Computed values

Cd2MgCaSe4 [P2/m, No. 10] / DFT (PBEsol) / calculated min. direct gap: 0.699 eV
HfGe5N8 [F-43m, No. 216] / SevenNet-0 (machine-learned potential) / GH: 79.97 GPa / Young's modulus E in the Hill approximation: 214.7 GPa / highest Γ-point phonon frequency of the simulation cell: 891.1 cm⁻¹ / mixing energy relative to Ge3N4 and Hf3N4 in the Fd-3m structure: 71.92 meV per atom / Hill-averaged Poisson ratio: 0.342 / polycrystalline longitudinal sound velocity: 6.842 km/s
MgZnS2 [P3m1, No. 156] / mBEEF / average volume per atom: 21.4 Å³/atom
Cs2Na2SeTe [P4mm, No. 99] / LAK / average volume per atom: 37.6 Å³/atom
Y4NiCu3 [P4/mmm, No. 123] / DFT (PBEsol) / calculated bandgap: 0.00 eV
Y3B2 [R-3m], on the lattice of Y3C2 / HSE06+D3(BJ) / near-Fermi-level density of states (DOS, window half-width ≈ 0.2 eV): 0.856 states/eV per atom
Ti2TaS5Se [P3m1, No. 156], pressure: 1.5 GPa / HSE06+D3(BJ) / average volume per atom: 17.7 Å³/atom
W2Ti2GeSi7 [P4mm, No. 99] / DFT (PBEsol) / near-Fermi-level density of states (DOS, window half-width ≈ 0.4 eV): 0.344 states/eV per atom
Ga2BiSbS4 [P2, No. 3] / DFT (PBEsol) (remark: doubtful: the cell and its end members may not have kept one structure) / mixing energy relative to GaBiS2 and GaSbS2 in the P2/c structure: -0.919 meV per atom
LiAu2BiCl6 [R-3, No. 148] / r2SCAN+D4 / CBM effective mass: 0.59 m0
defect stannite ZnGa2Se4 [I-42m] / MACE-MPA-0 (machine-learned potential) / average volume per atom: 25.2 Å³/atom
RbAgBr2 [P4/nmm, No. 129] / hybrid DFT (HSE06) / calculated min. direct gap: 3.472 eV